[optB88-vdW//rev-vdW-DF2] reaction Ru(EtCp)(dmpd)* → Ru(CH3C(CH)CHC(CH2)CH3)(EtCp)* + H* on Ru(0001) precovered with 1.3 dmpd per nm², 1.59 nm² cell, dmpd: 2,4-dimethylpentadienyl (remark: the same calculation in rev-vdW-DF2 missed its lab check on clean surfaces' barriers): activation barrier relative to the adsorbed reactant = 0.93 eV
[detailed balance with unit sticking on rev-vdW-DF2] HMe-amd adsorbed on Al/Ir-terminated IrAl(110), HMe-amd: N,N'-dimethylacetamidine (remark: this method missed its lab check on binding energies): log10 of the thermal desorption rate constant k_des in s⁻¹ at 200 °C = 3.3, log10 of the thermal desorption rate constant k_des in s⁻¹ at 300 °C = 6.2, log10 of the thermal desorption rate constant k_des in s⁻¹ at 400 °C = 8.3
[RPBE//r2SCAN+rVV10] bare Mo(110), reaction nPrCOOH → C4H7O2* + H* (by C-H scission; nPrCOOH = butanoic acid), 1.12 nm² cell (remark: r2SCAN+rVV10 missed its lab check on barriers): ΔE‡ (from the adsorbed state) = 0.74 eV, saddle-point energy relative to the isolated reactants = 0.35 eV
[transition-state theory on HSE06-D3(BJ)//r2SCAN+rVV10] m-HfO₂(001), clean surface, etch step CHF3(g) → CHF2 (on 1 Hf and 1 O) + F (on 2 Hf) (CHF3 breaking its C-F bond), 1.06 nm² supercell (remark: not checked against measurements; the surface is metastable, as it has a lower form): base-10 logarithm of the forward rate per unoccupied site in s⁻¹, from the gas at 1 Torr, 25 °C = -1.8, base-10 logarithm of the forward rate per unoccupied site in s⁻¹, from the gas at 1 Torr, 250 °C = -0.2, base-10 logarithm of the forward rate per unoccupied site in s⁻¹, from the gas at 1 Torr, 600 °C = 0.9, common logarithm of the elementary-step rate constant in s⁻¹ at 25 °C, referenced to the adsorbed state = 1.5, common logarithm of the elementary-step rate constant in s⁻¹ at 250 °C, referenced to the adsorbed state = 6.3, common logarithm of the elementary-step rate constant in s⁻¹ at 600 °C, referenced to the adsorbed state = 9.0
[HSE06 ΔSCF on r2SCAN+rVV10 geometries] Cl-terminated Si(100)-(2×1) (one Cl per dimer atom), Cl atom (bonded to Si of the surface) of reacted ClF3 (split into Cl (on Si) and 3 × F (on Si)), coverage = 0.85/nm2 (remark: other products may be lower): Cl 2p3/2 XPS peak position on a binding-energy scale zeroed at the adsorbate-free surface's vacuum level and calibrated with one measured line = 204.23 eV
[DFT-PBEsol] polar orthorhombic ZrO₂ (space group Pca2_1) with 12.5% of the cations replaced by Lu and 12.5% by Nb, stress-free, Zr₂₄Lu₄Nb₄O₆₄ SQS supercell, one configuration (remark: not checked against measurements): a-axis length = 5.258 Å, b-axis lattice parameter = 5.049 Å, c-axis lattice parameter = 5.075 Å
[DFT-HSE06] an O vacancy with added 2 H near the interface of amorphous Al2O3 on bixbyite In2O3(001), 0.0 Å into the bixbyite In2O3 from interface 1 (remark: one site in one model): total spin moment in charge state 0 = 0.00 μ_B
[optB88-vdW//rev-vdW-DF2] adsorbed WF₅ on Si-terminated tetragonal WSi₂(112) (remark: the same calculation in rev-vdW-DF2 missed its lab check on binding energies; some starts fell apart, so it may be short-lived): Gibbs free energy change on adsorption (harmonic) at 200 °C and 10 Pa = -1.02 eV, Gibbs free energy change on adsorption (harmonic) at 300 °C and 10 Pa = -0.72 eV, Gibbs free energy change on adsorption (harmonic) at 400 °C and 10 Pa = -0.43 eV
[ωB97X-D3(BJ)] gaseous GeCl(OH)2⁺, singlet, cation of: chlorodihydroxogermanium: germanium–chlorine distance = 2.034 Å, distance from the germanium centre to a ligand oxygen atom = 1.693 Å, smallest Cl–Ge–O bond angle = 118 °, ∠(Cl–Ge–O)_max = 125 °, O–Ge–O interatomic angle = 117 °
[r2SCAN+rVV10//rev-vdW-DF2] dissociation of adsorbed Co(CH₂CHCH₂) into adsorbed Co(CH₂CHCH) and H on the Al/Co-terminated CoAl(110) surface (remark: this method puts whole depositions too far uphill; the energy of spin polarization is rev-vdW-DF2's; the program warned about an electronic state; the slab's lower magnetic state isn't used): reaction energy with each species adsorbed separately = -0.03 eV
[ωB97X-D3(BJ)] gaseous ZnCl2(PH3)⁻, doublet, in loosely held pieces, anion of: dichloro(phosphine)zinc: E_ZPE = 0.742 eV, harmonic wavenumber of the lowest-frequency vibration = 17 cm-1, highest harmonic vibrational frequency = 2488 cm-1
[HSE06-D3(BJ) on r2SCAN+rVV10 geometries] one H2 molecule on free-standing pristine monolayer 1T-PtSe2, bound by physisorption: theoretical band gap at Γ for a periodic sheet of 48 atoms = 1.93 eV
[transition-state theory on optB88-vdW//r2SCAN+rVV10] clean W(110), reaction SiMe2Cl2 → SiC2H6* + Cl* + Cl* (SiMe2Cl2 = dichlorodimethylsilane), cell footprint 1.13 nm², gas pressure set to 10 Pa (remark: r2SCAN+rVV10 missed its lab check on sticking probabilities; with estimated vibrations): log10 of the rate constant from the adsorbed state in s⁻¹ at 250 °C = 8.0
[r2SCAN ΔSCF on r2SCAN+rVV10 geometries] bare Ir(111), Cl atom (in Cl3Hf; bonded to Hf; one of 2 alike) of the adsorbed product of the step HfCl4 → HfCl3* + Cl*, coverage 0.98 per nm² (remark: not checked against measurements; the product may have lower forms): Cl 2p3/2 binding energy plus the adsorbate-free surface's work function minus the 2p3/2 binding energy of Cl bonded to Hf in gaseous HfCl₄ = -2.42 eV, initial-state contribution to the chlorine 2p3/2 chemical shift from chlorine bonded to hafnium in HfCl₄ vapour, corrected by adding the adsorbate-free substrate's work function = -0.42 eV, final-state contribution to the Cl 2p3/2 core-level shift relative to Cl bonded to Hf in gas-phase HfCl₄, with the work function of the adsorbate-free surface added = -2.00 eV
[r2SCAN ΔSCF on r2SCAN+rVV10 geometries] OH-terminated α-cristobalite SiO₂(101) bearing 4.9 single Si–OH groups per square nanometer, surface O atom (bonded to Si, and to Al of the adsorbate; 0.4 Å below the adsorbate-free surface's top heavy atom) beside the adsorbed product of the step Al-O-H* + HfCl4 → Al-O-HfCl3* + HCl (earlier: AlMe3 monomer binds at O-H and loses Me as CH4, then H2O replaces the grafted group's Me with OH, releasing CH4 (twice)), coverage = 0.61/nm2 (remark: its lab check passed, but had no case like this; the product may have lower forms): O 1s XPS peak position on a binding-energy scale zeroed at the adsorbate-free surface's vacuum level and calibrated with one measured line = 536.94 eV, O 1s binding energy shift relative to the substrate peak = -1.03 eV, initial-state contribution to the substrate-referenced oxygen 1s binding-energy shift = -0.98 eV, final-state term of ΔEB(O 1s) relative to the substrate peak = -0.05 eV
[DFT-r2SCAN] 4H-silicon carbide, point defect Taᵢ, ground-state configuration in each charge state (remark: not checked against measurements): defect relaxation volume in charge state +1 at EF = E_VBM = 18.9 Å^3, ΔV_rel (q = +1, EF = EC) = 19.3 Å^3, slope of defect formation energy vs. (001) biaxial tensile strain, charge state +1, Fermi level at VBM = -479 meV/%, strain derivative of the defect formation energy for uniaxial stress along [100] (tensile strain positive), charge state +1, EF at the VBM, minimum over defect orientations = -198 meV/%, max ∂E_form/∂ε for [100] uniaxial stress, tension positive, maximum taken over orientations, charge state q = +1, εF = VBM = -180 meV/%
[TASK on r2SCAN geometries] monoclinic β-Ga₂O₃ (C2/m) with 4.17% of the Ga atoms replaced by Ce (1.6×10²¹ cm⁻³), neutral dopant in a periodic supercell, site coordinated by 6 O, undoped r2SCAN lattice parameters, Cs site symmetry, without SOC (remark: not checked against measurements; dopant states pin the Fermi level, so the carrier count is an estimate): theoretical mean energy of the minority-spin in-gap impurity band above the valence band maximum = 0.05 eV, theoretical lower edge of the minority-spin impurity band in the gap relative to the VBM = 0.01 eV, theoretical top of the minority-spin in-gap impurity band relative to the VBM = 0.10 eV, electron filling of the in-gap impurity band (minority spin) = 100 %, Ce-projected weight of the in-gap impurity band (minority spin) = 6 %, in-gap IB weight on the NN atoms of Ce (minority spin, ↓) = 47 %
[RPBE on rescaled r2SCAN geometries] single Cl atom inserted into amorphous Ta₄N₅, in one cell, at the most stable site, with nearby atoms Ta 2.40, Ta 2.50, N 2.52, Ta 2.52, N 2.69, N 2.72, Ta 2.82, Ta 2.95 Å away, without zero-point energy (remark: not checked against measurements; a most stable site has a host atom moved to another place, and a lower one may have been missed; a learned potential made the glass): incorporation energy per atom at the most stable site (Cl₂ gas reference) = 0.23 eV
[DFT-HSE06] boron nitride (BN) (space group F4̄3m, no. 216), Hᵢ-C_B associate, ground-state configuration in each charge state (remark: not checked against measurements): thermodynamic transition level ε(0/-2) relative to the valence band maximum at a hydrostatic volumetric strain of -1.5% = 5.748 eV, thermodynamic transition level ε(0/-2) relative to the valence band maximum at a hydrostatic volumetric strain of +1.5% = 5.524 eV, charge transition level ε(0/-2) relative to the VBM at -2% biaxial strain in the (001) plane, most favorable defect orientation = 5.526 eV, charge transition level ε(0/-2) relative to the VBM at +2% biaxial strain in the (001) plane, most favorable defect orientation = 5.105 eV, defect level E(0/-2) − Ev in the most stable orientation, uniaxially stressed along [110] to -1% strain = 5.587 eV, defect level E(0/-2) − Ev in the most stable orientation, uniaxially stressed along [110] to +1% strain = 5.533 eV
[RPBE//rev-vdW-DF2] step from cyclo[CH(O)CHCHCHCHCH]* and O* (initial state) to cyclo[CCHCH(O)CHCHCH]* and OH* (final state) on the Rh(211) facet (remark: a lower minimum lies just before the saddle): barrier height from the separately adsorbed reactants = 1.28 eV
[DFT-HSE06] indium gallium zinc oxide (ZnInGaO₄) (space group R3m, no. 160), point defect Ge_In, Δμi = 0 for all elements, relative to the elemental phases (remark: not checked against measurements): defect formation energy with EF halfway between the VBM and CBM = -0.53 eV, most stable charge state with the Fermi level at midgap = 1 e, ΔEf(q = +1) with the Fermi energy at the VBM = -2.05 eV
[r2SCAN+rVV10 on rev-vdW-DF2 geometries] clean Cu(111), ordered monolayer of the carboxylic acid C13H23F3O2 (R-COOH → RCOO* + ½ H2, R = 12,12,12-trifluorododecyl), 3.04 × 10¹⁴ molecules/cm², 1 per cell (remark: this kind of calculation missed its lab check; such changes were mostly too negative): coating-induced work function change = -0.29 eV
[DFT-r2SCAN] alpha-gallium nitride, point defect Pt_Ga, N↑ − N↓ equivalent to 1 μB at q = +2 and 2 μB at q = +1 (remark: such barriers missed their lab check, and real ones can be far lower): Marcus activation energy for electron capture by the defect in charge state +2 = 2.07 eV, classical barrier for hole capture at charge state +1 (configuration-coordinate diagram) = 0.07 eV, Marcus barrier for hole capture in charge state +1 = 0.07 eV
[optB86b-vdW] monolayer HfS2 on a polar monolayer of α-In2Se3-type Ga2S3, 1×1 on 1×1 cells, the polar layer strained to fit, as the polar layer's dipole switches from away from HfS2 to toward it (remark: not checked against measurements): ΔE per unit area = 0.57 meV/Å², change in electrostatic potential difference (top vacuum minus bottom vacuum) = 2.779 V, variation of the conduction band offset (CBO), taken as HfS₂ minus the polar layer = -1.380 eV, variation of the average electric potential at the HfS₂ atomic positions, measured from the corresponding polar-layer average = 1.357 V
[rev-vdW-DF2//r2SCAN+rVV10] AlMe3 adsorbed on fluorinated bixbyite Y2O3(111), with 3.1 bridging F per nm², non-dissociative adsorption, θ = 0.52 nm⁻² (remark: not checked against measurements): ΔE_ads relative to ½ Al2(CH3)6(g) = -1.72 eV
[transition-state theory on optB88-vdW//r2SCAN+rVV10] clean TiN(100) surface, bis(ethylcyclopentadienyl)ruthenium adsorbed on a full inhibitor layer of thiophene (bound by thiophene → C4H3S* + ½ H2; 3.9 per nm²), less one molecule per cell,, cell footprint 1.78 nm², gas pressure set to 10 Pa (remark: not checked against measurements; with estimated vibrations): log10(equilibrium coverage) of the molecularly adsorbed species at 250 °C, as a fraction of sites and with reactions neglected = -2.3
[r2SCAN+rVV10 on rescaled r2SCAN geometries] ruthenium aluminide (RuAl) (space group Pm3̄m, no. 221), one H atom captured by the Al monovacancy, H coordinated by 1 Ru and 1 Al, one Ru atom displaced from its own site onto the Al sublattice (remark: not checked against measurements; the lone vacancy reconstructs, with one Ru atom moved from its own site to a site of Al): binding energy of interstitial hydrogen to the vacancy excluding ZPE (positive for attraction) = 0.59 eV, trapping energy of interstitial hydrogen at the vacancy (positive if trapping is favourable, including r2SCAN zero-point energy) = 0.65 eV
[r2SCAN+rVV10] Sc/V co-substituted anatase TiO₂ with 1 Sc and 1 V on the Ti sublattice per 16 f.u., lowest-energy configuration found, zero stress, space group P1 (remark: not checked against measurements): V-site ECoN = 5.1, maximum displacement d_max of V from its ideal site = 0.23 Å, average bond length dav of Sc = 2.051 Å, minimum bond length around Sc = 2.002 Å, Sc-site ECoN = 5.8, maximum displacement d_max of Sc from its ideal site = 0.03 Å
[harmonic transition-state theory on optB88-vdW//rev-vdW-DF2] elementary step cyclo[CH(SiI)CHCHCHCH]* → cyclo[CH(Si)CHCHCHCH]* + I* over Si-terminated PtSi(011) (lattice parameters b < a < c) (remark: the same calculation in rev-vdW-DF2 missed its lab check on barriers; the saddle has no imaginary mode on a rigid slab): log10 kf(200 °C) in s⁻¹ = 7.2, log10 kf(300 °C) in s⁻¹ = 8.1, log10 kf(400 °C) in s⁻¹ = 8.8, log10 of the backward rate constant in site⁻¹ s⁻¹ at 300 °C and unit coverages = 7.0
[rev-vdW-DF2] iodine replacing one host atom in the outermost plane of the palladium (100) surface, I displaced from the lattice site after relaxation (remark: this method missed its lab check on pure metals): E_f(I_Pd) vs. HI(g) − 0.5 H₂(g) and solid Pd = -1.91 eV, energy change on moving the impurity to this site from an equivalent site 3.9 Å below the surface = -2.01 eV
[rev-vdW-DF2] Al(N(CH₃)₂)Br₂ adsorbed on Al-terminated Al₃Ta(110): length of the C–N bond in the adsorbed state = 1.48 Å
[DFT-r2SCAN] amorphous In-Ga-Zn oxide (In:Ga:Zn = 2:2:1), O atom (bonded to 3 In; 3.10 Å from the defect) at interstitial H (charge +1; as a hydroxyl; nearest metals Ga at 2.3 Å, Ga at 2.4 Å, Ga at 2.6 Å, Zn at 2.7 Å and In at 2.7 Å) (remark: such values missed their lab check; a learned potential made the glass): ¹⁷O quadrupole coupling C_Q (eQV_zz/h) = 5.01 MHz, asymmetry ηQ of the quadrupole coupling tensor = 0.51